First-principles data

barium monoxide (BaO) (P63/mmc), hexagonal wurtzite as starting point / PBEsol / relative energy (rocksalt phase = 0): 28.18 meV atom⁻¹